DFT-PBE run on orthorhombic NbTi₃C₄ (Pmmm, #47), (001)-plane biaxial strain: -1.2% (remark: doubtful: the k-mesh, or the interpolation on it, may be too coarse) finished: DOS near EF (about ±0.2 eV) = 0.240 states/eV per atom
DFT-PBEsol run on hexagonal Ti₇V (P6̄m2, #187), (0001)-plane biaxial strain: -1% finished: DOS near EF (about ±0.2 eV) = 1.333 states/eV per atom, strain-induced change in total energy = 2.540 meV/atom, average of the two in-plane principal stresses (tension taken as positive) = -1.855 GPa
GFN1-xTB (tight binding) run on trigonal W₂ZrS₆ (P3m1, #156), (0001)-plane biaxial strain: -0.5% finished: DOS near EF (about ±0.2 eV) = 0.141 states/eV per atom, strain-induced change in total energy = 0.585 meV/atom, average of the two in-plane principal stresses (tension taken as positive) = -1.068 GPa
PBE+D3(BJ) run on trigonal Re₂SSe₃ (P3m1, #156), keeping the W₂SSe₃ lattice finished: DOS near EF (about ±0.2 eV) = 0.849 states/eV per atom
DFT (LDA) run on rhombohedral Si₅C₄Sn (R3m, #160), at a pressure of 20 GPa finished: DOS near EF (about ±0.2 eV) = 0.261 states/eV per atom
DFT-PBEsol run on LaMn2Co3 (P6/mmm) finished: DOS near EF (about ±0.2 eV) = 1.132 states/eV per atom, spin polarization near EF = 13.03 %, maximum local spin moment = 2.573 μB
vdW-DF run on orthorhombic Sn₂Si (Imma, #74) finished: DOS near EF (about ±0.2 eV) = 0.111 states/eV per atom
PW91 run on monoclinic NbZrTi₂Si₄ (Pm, #6) finished: DOS near EF (about ±0.2 eV) = 0.454 states/eV per atom
DFT (LDA) run on L12 ScAl₃ (Pm3̄m, #221), (001)-plane biaxial strain: -1.5% finished: DOS near EF (about ±0.2 eV) = 0.324 states/eV per atom, Fermi-surface average of vF = 7.193 10⁵ m/s
SCAN run on cubic TiCr₃N₄ (Pm3̄m, #221) finished: DOS near EF (about ±0.2 eV) = 0.158 states/eV per atom, spin polarization near EF = -51.36 %, maximum local spin moment = 2.665 μB
RPBE+SOC run on HfTiN2 (P4/mmm), on the lattice of HfZrN2 finished: DOS near EF (about ±0.2 eV) = 0.451 states/eV per atom, Fermi-surface average of vF = 6.829 10⁵ m/s
DFT (r2SCAN) run on Mn2PCl (P3m1), no spin finished: DOS near EF (about ±0.2 eV) = 0.888 states/eV per atom, Fermi-surface average of vF = 1.868 10⁵ m/s
DFT (LDA) run on hexagonal Ni₂BiBr (P6̄m2, #187), at a pressure of 10 GPa finished: DOS near EF (about ±0.2 eV) = 0.386 states/eV per atom, Fermi-surface average of vF = 5.118 10⁵ m/s
PBE+rVV10L run on monoclinic Zr₂Ta₂WRe (C2/m, #12) finished: DOS near EF (about ±0.2 eV) = 0.611 states/eV per atom
rev-vdW-DF2 run on Ge2SbGaTe5 (P3m1), -2.4% biaxial strain in the (0001) plane finished: DOS near EF (about ±0.2 eV) = 0.349 states/eV per atom, strain-induced change in total energy = 7.627 meV/atom, average of the two in-plane principal stresses (tension taken as positive) = -1.840 GPa
DFT-PBEsol run on NbB2 (P6/mmm), at 16 GPa finished: DOS near EF (about ±0.2 eV) = 0.312 states/eV per atom, Fermi-surface average of vF = 8.715 10⁵ m/s